Task: estimate the SevenNet-l3i5 (machine-learned potential) result for the (11-20) surface of hexagonal-diamond Ge (space group P63/mmc) (6.1 Å film, hydrogen-capped).
Answer: surface energy relative to the bulk and H2 molecules 0.446 J/m²

Q: What does SCAN give for the (001) surface of silicon (Si) (9.6 Å film, hydrogen-capped) (remark: doubtful: it includes the strain energy of another functional's geometry)?
A: The surface energy relative to the bulk and H2 molecules is 0.441 J/m².

Q: What does DFT-PBE give for the (11-20) surface of SiGe (space group P-3m1, no. 164) (7.9 Å film, hydrogen-capped)?
A: The surface energy relative to the bulk and H2 molecules is 0.225 J/m².